DFT results

| crystal | space group | case | functional | result |
|---|---|---|---|---|
| Ti2VSi3 | Amm2 | +1.6% biaxial strain in the (100) plane | DFT-r2SCAN | maximum first-shell Ti–neighbour separation r_max 2.965 Å; out-of-plane strain ε_⊥ for the (100) orientation -1.622 % |
| ordered Ti2Mo0.5W0.5C2 | Pm, no. 6 | -1.5% (001) biaxial strain | DFT-r2SCAN | maximum first-shell Ti–neighbour separation r_max 2.172 Å; out-of-plane strain ε_⊥ for the (001) orientation 0.864 % |
| TiNb2Al9 | Fmmm | at 2.5 GPa | DFT-r2SCAN | maximum first-shell Ti–neighbour separation r_max 2.856 Å; ΔV/V_0 -1.851 % |
| TiMoReS6 | Cm, no. 8 | external pressure of 3 GPa | r2SCAN+D3(BJ) | maximum first-shell Ti–neighbour separation r_max 2.429 Å; ΔV/V_0 -5.313 % |
| Ti2Cr | Cmcm, no. 63 | external pressure of 2 GPa | DFT-r2SCAN | maximum first-shell Ti–neighbour separation r_max 3.056 Å; ΔV/V_0 -1.393 % |
| ordered Hf0.5Ti0.5Se2 | P2/m, no. 10 | +1% (100) biaxial strain | r2SCAN+D3(BJ) | maximum first-shell Ti–neighbour separation r_max 2.581 Å; out-of-plane strain ε_⊥ for the (100) orientation -0.547 % |
| C54 TiGe2 | - | -1% (100) biaxial strain | DFT-r2SCAN | maximum first-shell Ti–neighbour separation r_max 2.917 Å; out-of-plane strain ε_⊥ for the (100) orientation 0.449 % |
| TiO2-II | - | - | DFT-r2SCAN | maximum first-shell Ti–neighbour separation r_max 2.096 Å |
| h-TiAl2 | - | - | DFT-r2SCAN | maximum first-shell Ti–neighbour separation r_max 2.990 Å |
| TiAgF6 | P-1 | - | DFT-r2SCAN | maximum first-shell Ti–neighbour separation r_max 1.901 Å |
| β-Al2TiO5 | - | under uniaxial strain of +2% in the [001] direction | DFT-r2SCAN | maximum first-shell Ti–neighbour separation r_max 2.180 Å; mean strain normal to the load axis -0.474 % |
| C54 TiSi2 | - | +2% (010) biaxial strain | DFT-r2SCAN | maximum first-shell Ti–neighbour separation r_max 2.779 Å; out-of-plane strain ε_⊥ for the (010) orientation -0.253 % |